First-principles data

Compound & Symmetry & Theory & Result \\
\hline
Cs2KBi2Cl9 & P321 & r2SCAN+rVV10 & closest Bi–Cl contact distance 2.58 angstrom; closest K–Cl contact distance 3.17 angstrom; closest Cs–Cl contact distance 3.59 angstrom \\
Sn4PSe3 & I4/mmm & r2SCAN+rVV10 & closest Sn–P contact distance 2.77 angstrom; closest Sn–Se contact distance 2.92 angstrom \\
BaGeRuO6 & P312 & r²SCAN & closest Ge–O contact distance 1.90 angstrom; closest Ru–O contact distance 1.91 angstrom; closest Ba–O contact distance 2.70 angstrom \\
CaTe2 & Pa-3 & r2SCAN+rVV10 & closest Te–Te contact distance 2.77 angstrom; closest Ca–Te contact distance 3.17 angstrom \\
Sc2Rh5InGe2 & P4/mbm & r²SCAN & closest Rh–Ge contact distance 2.43 angstrom; closest Sc–Ge contact distance 2.71 angstrom; closest Rh–In contact distance 2.76 angstrom \\
MgMn5Cl12 & C2/m & r2SCAN+U+rVV10 & closest Mg–Cl contact distance 2.51 angstrom; closest Mn–Cl contact distance 2.54 angstrom \\
LaPd2Zn2 & I4/mmm & r²SCAN & closest Pd–Zn contact distance 2.55 angstrom; closest La–Pd contact distance 3.22 angstrom \\
CaNiRhAs2 & I-4m2 & r²SCAN & closest Ni–As contact distance 2.41 angstrom; closest Rh–As contact distance 2.41 angstrom; closest Ca–As contact distance 3.20 angstrom \\
NpOs2 & Fd-3m & r²SCAN & closest Os–Os contact distance 2.67 angstrom; closest Np–Os contact distance 3.13 angstrom \\
KV(CO3)(PO4) & P21 & r2SCAN+U & closest C–O contact distance 1.22 angstrom; closest P–O contact distance 1.51 angstrom; closest V–O contact distance 1.83 angstrom; closest K–O contact distance 2.81 angstrom \\
Cs2SnAs2 & Ibam & r2SCAN+rVV10 & closest Sn–As contact distance 2.64 angstrom; closest Cs–As contact distance 3.74 angstrom \\
TiTa2Si & Cmcm & r²SCAN & closest Ta–Si contact distance 2.57 angstrom; closest Ti–Si contact distance 2.66 angstrom \\
Ra2CaRuO6 & Fm-3m & r²SCAN & closest Ru–O contact distance 1.92 angstrom; closest Ca–O contact distance 2.30 angstrom; closest Ra–O contact distance 2.99 angstrom \\
Ti2Co3Ge2 & R3m & r²SCAN & closest Ti–Co contact distance 2.40 angstrom; closest Co–Ge contact distance 2.42 angstrom \\
Nb6MnRh & Pm-3 & r²SCAN & closest Nb–Nb contact distance 2.57 angstrom; closest Nb–Mn contact distance 2.88 angstrom; closest Nb–Rh contact distance 2.88 angstrom \\
Sc3NbPt12 & P4/mmm & r²SCAN & closest Nb–Pt contact distance 2.77 angstrom; closest Pt–Pt contact distance 2.77 angstrom; closest Sc–Pt contact distance 2.77 angstrom \\
Sr5Ca4 & I4/mmm & r²SCAN & closest Sr–Sr contact distance 4.08 angstrom; closest Sr–Ca contact distance 4.11 angstrom \\
Ti4Ta3Nb4 & C2/m & r²SCAN & closest Ti–Nb contact distance 2.78 angstrom; closest Ta–Nb contact distance 2.79 angstrom \\
Cs2ScGaSe4 & Fddd & r2SCAN+rVV10 & closest Ga–Se contact distance 2.43 angstrom; closest Sc–Se contact distance 2.54 angstrom; closest Cs–Se contact distance 3.71 angstrom \\
C12H21BrO3 & P-1 & r2SCAN+rVV10 & closest H–O contact distance 0.97 angstrom; closest C–H contact distance 1.09 angstrom; closest C–O contact distance 1.21 angstrom; closest C–C contact distance 1.49 angstrom; closest C–Br contact distance 2.02 angstrom \\
Fe2CoAl & Pmmm & r²SCAN & closest Co–Al contact distance 2.46 angstrom; closest Fe–Fe contact distance 2.46 angstrom \\
Ag6SeSF2 & P1 & r²SCAN & closest Ag–F contact distance 2.26 angstrom; closest Ag–S contact distance 2.41 angstrom; closest Ag–Se contact distance 2.57 angstrom \\
Ca2Au3In5 & Cmc21 & r²SCAN & closest Au–In contact distance 2.77 angstrom; closest Ca–Au contact distance 3.05 angstrom \\
C16H8Cl2N6NiO4 & P-1 & r2SCAN+rVV10 & closest H–Cl contact distance 2.39 angstrom \\